Computed values

Task: estimate the r²SCAN+SOC result for WMoC [P21212] (remark: doubtful: the average over energy may be far from the value at the Fermi level itself, and can even change the other way).
Answer: near-Fermi-level density of states (DOS, window half-width ≈ 0.4 eV) 0.502 states/eV per atom

Task: estimate the PBEsol result for the neutral Fe$_{\mathrm{Co}}$ defect (6-fold site) in Co$_{3}$Fe$_{3}$O$_{8}$ [R$\bar{3}$m, no. 166] (periodic cell with 28 atoms).
Answer: near-Fermi-level density of states (DOS, window half-width ≈ 0.4 eV) 0.764 states/eV per atom, spin polarization P close to the Fermi level -87.99 %, net μ$_{spin}$ per cell 19 μ_B and largest atomic spin magnetic moment 2.224 μ_B

Q: What does r²SCAN give for C$_{2}$N$_{2}$Nb$_{3}$Ti [P$\bar{6}$m2, no. 187]?
A: The near-Fermi-level density of states (DOS, window half-width ≈ 0.4 eV) is 0.410 states/eV per atom.

Task: estimate the r²SCAN result for the neutral v$_{\mathrm{In}}$ defect in antiperovskite InLa$_{3}$N [Pm$\bar{3}$m, no. 221] (periodic cell with 40 atoms).
Answer: near-Fermi-level density of states (DOS, window half-width ≈ 0.4 eV) 0.644 states/eV per atom

Task: estimate the PBE result for the Ga$_{\mathrm{Si}}$ defect (site 1 of 5) in C$_{5}$GeSi$_{5}$Sn [P3m1, no. 156] (1 out of 20).
Answer: near-Fermi-level density of states (DOS, window half-width ≈ 0.4 eV) 0.093 states/eV per atom

Q: What does LDA give for VTaC2 [R-3m]?
A: The near-Fermi-level density of states (DOS, window half-width ≈ 0.4 eV) is 0.441 states/eV per atom.

Q: What does r²SCAN give for palladium diselenide (PdSe$_{2}$) [Pbca, no. 61]?
A: The near-Fermi-level density of states (DOS, window half-width ≈ 0.4 eV) is 0.549 states/eV per atom.

Q: What does optB86b-vdW give for Zn substituting for Si (site 2 of 2) in V6Ni16Si7 [Fm-3m] (1 in 7)?
A: The near-Fermi-level density of states (DOS, window half-width ≈ 0.4 eV) is 0.974 states/eV per atom, the spin polarization P close to the Fermi level is 20.62 %, the net μ$_{spin}$ per cell is 7.685 μ_B and the largest atomic spin magnetic moment is 0.911 μ_B.

Q: What does PBE give for the neutral v$_{\mathrm{Fe}}$ defect in CsCl-type FeTi (periodic cell with 32 atoms)?
A: The near-Fermi-level density of states (DOS, window half-width ≈ 0.4 eV) is 0.445 states/eV per atom.

Q: What does rev-vdW-DF2 give for the Ga$_{\mathrm{Cu}}$ defect in copper cobalt sulfide (CuCo$_{2}$S$_{4}$) [I4$_{1}$/amd, no. 141] (1 out of 4)?
A: The near-Fermi-level density of states (DOS, window half-width ≈ 0.4 eV) is 0.320 states/eV per atom.

Task: estimate the rSCAN result for Al$_{8}$Cu$_{2}$IrPt [P422, no. 89].
Answer: near-Fermi-level density of states (DOS, window half-width ≈ 0.4 eV) 0.351 states/eV per atom

Q: What does PBE give for a neutral N vacancy in WMoN2 [P63/mmc] (32-atom cell)?
A: The near-Fermi-level density of states (DOS, window half-width ≈ 0.4 eV) is 0.399 states/eV per atom.